AlPdPt [#62], neutral aluminum-site vacancy (VAl), 24-atom cell, from the pure elements
functional: r2SCAN
formation energy: 3.16 eV

TaZrC [#12]
functional: PET-MAD-S 1.6 (machine-learned potential)
remark: without LO-TO splitting
highest zone-center phonon frequency: 639 cm-1

Bi2Te3-type In2Te3 [R-3m], Sb substituting for In, 1 in 14
functional: r2SCAN+D3(BJ)
remark: doubtful: the cells may differ in a second way, such as a distortion that only some of them made, so their differences needn't come from the stated change
density of states within about 0.4 eV of the Fermi level: 0.121 states/eV per atom

H4CoO2Br2 [#12], neutral hydrogen-site vacancy (VH), 27-atom cell, from the pure elements
functional: r2SCAN
remark: doubtful: it includes the strain energy of another functional's geometry
formation energy: 2.00 eV

AuV8 (100) [#139], 4.4 Å film
functional: HISS
remark: doubtful: it includes the strain energy of another functional's geometry
surface energy: 2.93 J/m2

LiNa4I5 [#71], neutral iodine-site vacancy (VI) (site 3 of 3), 50-atom cell
functional: r2SCAN
net spin moment of the cell: 1 μB
largest spin moment on one atom: 0.033 μB

BiSbAs2 [#160], substitutional sulfur impurity at the arsenic site (SAs) (next to 3 Sb), 1 in 14
functional: rVV10
density of states within about 0.4 eV of the Fermi level: 0.280 states/eV per atom

Zn2Ni6Ge [#189], neutral germanium-on-nickel antisite defect (GeNi) (12-fold site), 27-atom cell
functional: r2SCAN
mean outward shift of the defect site's first shell of neighbours: 0.010 Å
largest shift of a host atom: 0.189 Å

Ti2Ca2S5O [#42]
functional: MACE-MPA-0 (machine-learned potential)
remark: doubtful: the cell and its end members may not have kept one structure
energy of mixing from CaTiO3 and CaTiS3 in the I4/mcm structure: -9.541 meV/atom

HgZn2Se3 [Cc], Bi substituting for Hg, 1 in 6
functional: OFR2
remark: doubtful: it includes the strain energy of another functional's geometry
substitution energy: 1.30 eV

IrSc3O7 [#20], neutral scandium-on-iridium antisite defect (ScIr), 44-atom cell
functional: HSE06
remark: not the ground state
net spin moment of the cell: 8 μB
largest spin moment on one atom: 1.328 μB

TiNaCsO3 [#63], substitutional hydrogen impurity at the oxygen site (HO) (6-fold site), 1 in 18
functional: TM
net spin moment of the cell: 1 μB
largest spin moment on one atom: 0.766 μB